{"compound": "Ba2Sn3S8", "space_group": "C2/m", "method": "r2SCAN+rVV10", "vibrational free energy (50 K) [meV/atom]": 33, "vibrational free energy (100 K) [meV/atom]": 29, "vibrational free energy (200 K) [meV/atom]": 10, "vibrational free energy (298 K) [meV/atom]": -20, "vibrational free energy (600 K) [meV/atom]": -153, "vibrational free energy (1000 K) [meV/atom]": -389}